First-principles data

formula; space group; case; functional; remark; result; measured
bütschliite K2CaC2O6; -; -; HSE06; -; computed band gap E_g 6.35 eV; -
ZrCuSiAs-type ZnLaAsO; -; -; DD-r2SCANH with spin-orbit coupling; -; computed band gap E_g 1.36 eV; "optical gap = 1.5 eV (direct allowed; weak absorption tail below 3 eV, assigned with bulk data and calculations, optical absorption)"
NiMg4SiH4; C2/m, monoclinic; -; HSE06; -; computed band gap E_g 0.39 eV; -
InN; F-43m; -; r2SCAN+rVV10; -; "shear modulus of elasticity 54 GPa; Young's modulus of elasticity 143 GPa"; -
AlIr2Ca2; C2/c, monoclinic; -; r²SCAN; -; "crystallographic density D_x 7.83 g/cm^3; energy above the lowest-energy combination of other phases -51 meV per atom; cohesive energy E_c 5.08 eV/atom; DOS at the Fermi level 0.48 per eV per atom"; -
NiAs-type CoS; P6_3/mmc, hexagonal; -; r²SCAN; -; formation energy per atom -0.37 eV/atom; formation enthalpy = -20.2 kcal/mol (298 K)
YLiS2; Cmmm, orthorhombic; -; HSE06; -; computed band gap E_g 2.75 eV; -
TaKS3; P6_3mc, hexagonal; -; HSEsol; -; cell volume per atom 25.0 Å³ per atom; -
InLiO2; I4_1/amd, tetragonal; -; r2SCANh; -; formation energy per atom -1.96 eV/atom; -
FeZn2O3; I-4m2, tetragonal; -; r2SCAN+U; -; cell volume per atom 12.0 Å³ per atom; -
NiZr6Te2; P-62m, hexagonal; -; PBE; -; cell volume per atom 21.4 Å³ per atom; -
Co3HfB2; P6/mmm, hexagonal; -; r²SCAN; -; "shear modulus of elasticity 176 GPa; Young's modulus of elasticity 435 GPa"; -
Ta8C7; Fm-3m, cubic; spin-unpolarized; r²SCAN; -; cell volume per atom 11.7 Å³ per atom; -
LiBa4SbSe3; P63/mmc; -; r²SCAN; -; "crystallographic density D_x 4.80 g/cm^3; energy above the lowest-energy combination of other phases 6 meV per atom; cohesive energy E_c 4.18 eV/atom"; -
Mo3HgTe3; P6_3/m, hexagonal; -; r²SCAN; -; cell volume per atom 28.2 Å³ per atom; -
AgF3; R-3c, rhombohedral; -; r²SCAN; -; "site magnetic moment (max.) 0.47 Bohr magnetons; μ_0M_s 0.00 T; min(E_non-FM) − E_FM -23 meV per magnetic atom"; -
Cr2Pt5Al; P4/mmm; -; PBE; -; total magnetic moment per atom 0.89 μB per atom; -
sulvanite-type VCu3Se4; -; -; r²SCAN; -; formation energy per atom -0.58 eV/atom; -
PdCs2Br6; I4/mmm, tetragonal; -; optB86b-vdW; -; cell volume per atom 32.5 Å³ per atom; -
YPtGa4; Cmcm; -; r²SCAN; -; total magnetic moment per atom 0.00 μB per atom; -
Zn2GeTe4; I-42m, tetragonal; -; HSE06; -; computed band gap E_g 1.12 eV; -
TiSrO3; R-3c, rhombohedral; -; r²SCAN; -; formation energy per atom -3.45 eV/atom; TiSrO3 (Pm-3m): formation enthalpy = -1672.4 kJ/mol (298 K)
FeNaGeF7; Imma, orthorhombic; -; r²SCAN; -; "crystallographic density D_x 3.30 g/cm^3; energy above the lowest-energy combination of other phases 23 meV per atom; cohesive energy E_c 4.26 eV/atom"; -
CaBr2; C2/c, monoclinic; -; r2SCAN+rVV10; without LO-TO splitting; top zone-centre optical mode 229 1/cm; -